Simulation summary

## Al3CuNi in #156
DFT (r2SCAN) results
volume: 14.0 A^3/atom

## (110) Y4C5 surface in #55
RPBE results
RPBE-calculated nitrogen adsorption energy ΔE_N*: -1.35 eV

## (132) Ru6Ti3ScSi2 surface in #71
DFT (r2SCAN) results
surface formation energy: 2.46 J/m²

## W2FeK6O12 in #12
r2SCAN+U results
total magnetic moment per atom: 0.00 μB per atom

## Zn3Pd4Si in #229, H_i
DFT (r2SCAN) results
remark: in a cell of 8 atoms
E_bind (single H interstitial): -0.59 eV
relaxation volume of one H interstitial: 6.1 Å³

## Pr3Sm2Ge3 in P63/mcm, (10-12) surface
DFT (r2SCAN) results
work function: 3.21 eV

## (10-12) Pt3Sc2Sm3 surface in #193
DFT (r2SCAN) results
surface formation energy: 1.13 J/m²

## W9S16 in Cmcm
hybrid DFT (HSE06) results
calculated min. direct gap: 1.50 eV